Crystal & Space group & System & Method & Remark & Result \\
\hline
monoclinic K2 Te3 Zr1 & P2₁/c, monoclinic & - & hybrid DFT (HSE06) & - & calculated minimum direct band gap 0.73 eV; calculated SOC-corrected band gap 0.63 eV; calculated direct gap E_g,dir with spin-orbit coupling included 0.63 eV \\
monoclinic Ag2 C1 O3 & C2/c, monoclinic & - & r2SCAN+rVV10 shifted to the HSE06 gap & - & 589 nm refractive index for polarization 14° off the c-axis 1.89; index of refraction at 24° to the a-axis for a wavelength of 589 nm 2.08; index of refraction for b-polarized light (589 nm) 2.10 \\
monoclinic Ba2 Bi1 Nb1 O6 & C2/m, monoclinic & - & r2SCAN shifted to the HSE06 gap & - & refractive index in the long-wavelength limit 2.26; electronic dielectric constant 5.10; index of refraction n for 589 nm light 2.35; long-wavelength Δn 0.017; optical anisotropy Δn (589 nm) 0.013; Abbe coefficient 17 \\
rhombohedral ordered Cs₀.₅Li₀.₅TlCl₄ & R32, rhombohedral & - & hybrid DFT (HSE06) & - & calculated minimum direct band gap 3.56 eV; calculated SOC-corrected band gap 3.48 eV; calculated direct gap E_g,dir with spin-orbit coupling included 3.54 eV \\
orthorhombic Cr1 Ti1 V1 & Imma, orthorhombic & - & DFT (r2SCAN) & - & average QTAIM charge of Ti 1.16 e; average QTAIM charge of V -0.18 e; average QTAIM charge of Cr -0.99 e \\
orthorhombic Ni2 Pd1 Rh1 & Pmmm, orthorhombic & - & DFT (r2SCAN) & - & ε_2 at 0.5 eV excluding the intraband (Drude) term 88; ε_2 at 0.75 eV excluding the intraband (Drude) term 81; ε_2 at 1 eV excluding the intraband (Drude) term 53; ε_2 at 1.25 eV excluding the intraband (Drude) term 41; ε_2 at 1.5 eV excluding the intraband (Drude) term 37; ε_2 at 2 eV excluding the intraband (Drude) term 23 \\
monoclinic H8 La1 N4 Na1 & Cc, monoclinic & - & DFT (r2SCAN) & - & magnitude of the La quadrupole coupling constant 15.8 MHz; La NQR frequency ν_NQR (highest line) 3.24 MHz \\
monoclinic Ir1 Te4 W1 & Cm, monoclinic & - & r2SCAN+rVV10 & - & single-crystal elastic constant C44 46.5 GPa; single-crystal elastic constant C55 12.7 GPa; single-crystal elastic constant C66 18.8 GPa; single-crystal elastic constant C15 1.4 GPa; single-crystal elastic constant C25 -3.7 GPa; single-crystal elastic constant C35 -21.7 GPa \\
monoclinic Ni3 P2 Zr1 & C2/m, monoclinic & - & DFT (r2SCAN) & - & avg. Im ε_inter for λ from 800 to 2500 nm 33 \\
rhombohedral Ag6 F12 Hf1 & R-3, rhombohedral & - & DFT (r2SCAN) & metallic, and in good metals electrons carry most of the heat & bulk/shear modulus ratio 6.11; longitudinal sound velocity 3.48 km s⁻¹; transverse sound velocity 1.28 km s⁻¹; mean sound speed 1.45 km s⁻¹; θ_Debye 174 K; minimum lattice thermal conductivity 0.55 W/mK \\
Gd2(CO3)3 & I213 & 155Gd Mössbauer spectrum & DFT (r2SCAN) & - & Gd isomer shift relative to the SmPd₃ source 0.62 mm/s; e²qQ for Gd 3.70 mm/s; V_zz at the Gd nucleus 8.40 ×10²¹ V/m²; asymmetry parameter of the electric field gradient at Gd 0.00 \\
rhombohedral Ba6 Ca1 Sr8 & R-3, rhombohedral & - & DFT (r2SCAN) & - & average Bader volume of Ba 57.1 Å3; average Bader volume of Sr 61.0 Å3; average Bader volume of Ca 78.7 Å3 \\
monoclinic Ge2 Ni1 Ti2 & C2/m, monoclinic & - & DFT (r2SCAN) & - & intraband plasma frequency 2.47 eV; Fermi-surface rms average of v_F 2.44 ×10⁵ m/s; bulk resistivity × electron mean free path 22.6 ×10⁻¹⁶ Ω m²; minimum plasma energy ħω_p 2.22 eV; maximum plasma frequency 2.72 eV; ρλ product along the best axis 19.9 ×10⁻¹⁶ Ω m² \\
tetragonal Co1 Cu1 F6 Fe1 & P4₂nm, tetragonal & - & hybrid DFT (HSE06) & - & calculated band gap 1.3 eV \\
NiZrSnS3 & Cmcm & - & r2SCAN+rVV10 & - & Ni-3d N(E_F) per eV per Ni atom 0.084; Zr-4d N(E_F) per eV per Zr atom 0.16; Sn-5s N(E_F) per eV per Sn atom 0.004; Sn-5p N(E_F) per eV per Sn atom 0.007; S-3p N(E_F) per eV per S atom 0.035 \\
rhombohedral Ba1 Br1 Se1 Tl1 & R-3m, rhombohedral & - & r2SCAN+rVV10 shifted to the HSE06 gap & - & refractive index in the long-wavelength limit 2.32; electronic dielectric constant 5.36; index of refraction n for 589 nm light 2.53; long-wavelength Δn 0.032; optical anisotropy Δn (589 nm) 0.008; E_onset (direct absorption, α = 1/μm) 2.70 eV \\